Compound	System	Functional	Remark	C_Q(⁷¹Ga) [MHz]
amorphous gallium zinc oxide with an atomic Ga:Zn ratio of 5:1	Ga atom (bonded to 4 O at 1.82 to 1.86 Å) (the higher in coupling of 2 such), quenched structure 2, no defects	HSE06 on r²SCAN geometries	such values missed their lab check; a learned potential made the glass	14.5
amorphous InGaZnO4	Ga atom (bonded to 5 O; 3.88 Å from the defect) at an O vacancy (charge 0; the missing O was bonded to 1 In and 3 Zn; nearest metals In at 1.6 Å, Zn at 1.8 Å, Zn at 2.2 Å, Zn at 2.6 Å and In at 3.2 Å)	HSE06 on r²SCAN geometries	such values missed their lab check; a learned potential made the glass; the sign means little, as η is near 1	16.4